1. OH-terminated amorphous SiO2 (4.1 OH nm⁻²), TaCl5 adsorbed, 1.45 nm² cell: transition-state theory on HSE06-D3(BJ)//r²SCAN+rVV10 (remark: not checked against measurements; one patch of a glass that a learned potential made; the slab has a lower form) Arrhenius activation energy of molecular desorption at 250 °C 1.14 eV, base-10 logarithm of the rate constant for desorption of the intact molecule in s⁻¹ at 150 °C 4.1, base-10 logarithm of the rate constant for desorption of the intact molecule in s⁻¹ at 250 °C 6.7, base-10 logarithm of the rate constant for desorption of the intact molecule in s⁻¹ at 350 °C 8.4, base-10 logarithm of the rate constant for desorption of the intact molecule in s⁻¹ at 450 °C 9.7